Calculated properties

Within HSE06, Be₆BPO₄N₄ [Pnma] is found to have a calculated band gap of 6.80 eV. Within r2SCAN, CrSnF₇ [P2₁/c] is found to have a ΔEf of -2.81 eV atom⁻¹. Within HSE06, BaLaTi2O5N [Pmc21] is found to have a ΔEf of -3.01 eV atom⁻¹. Within r2SCAN+rVV10, (NH₄)₃CsSn₄Cl₁₂ [I23] is found to have a ρ_calc of 2.73 g cm⁻³ and a cohesive energy per atom of 3.26 eV atom⁻¹. Within r2SCAN, against HSE06's band edges, the point defect Cuᵢ in scandium monosilicate [P2₁/c] is found to have a donor depth below Ec of 1.26 eV, an acceptor ionization energy of 4.71 eV and an ionisation energy of the defect's deepest level with respect to the closer band edge of 2.05 eV. lithium yttrium tetrafluoride [I4₁/a] was studied in r2SCAN, where its high-frequency dielectric constant ε∞ (r2SCAN) equals 2.24. the (011) Na₂Li₂ZnTeO₆ surface [Fddd] was studied in r2SCAN, where its surface formation energy equals 0.67 J/m^2. Within r2SCAN+U, at the ground state's structure, LaLu(CN₂)₃ [R3c] is found to have a predicted Ce³⁺ 5d level position below the host CBM of 0.60 eV.